Task: estimate the PBE+D3(BJ) result for AlInGa2Sb4 in Cm.
Answer: V/N 30.7 Å³/atom

Q: What does r²SCAN give for a neutral C vacancy (next to 6 Zr) in Zr3MoC4 in R-3m (32-atom cell, from the pure elements)?
A: The formation energy is 1.36 eV.

Task: estimate the PBE result for a sheet of monoclinic W$_3$S$_4$Se$_2$ in Cm, #8 (2 layers) (remark: doubtful).
Answer: conduction band minimum below the vacuum level 4.51 eV

Task: estimate the PBEsol result for α-cristobalite GeO$_2$ in P4$_1$2$_1$2, #92.
Answer: D$_{calc}$ 3.928 g/cm³, mean distance to the closest neighbouring atom 1.770 Å, unit cell dimension a 4.954 Å, unit-cell edge length c 7.211 Å and avg. distance from Ge to its 4 NNs 1.772 Å
When it is measured, a = 4.99, c = 7.06 Å (α-cristobalite type). When GeO2 (phase not stated) is measured, the density is 4.228 g/cm³ (298 K).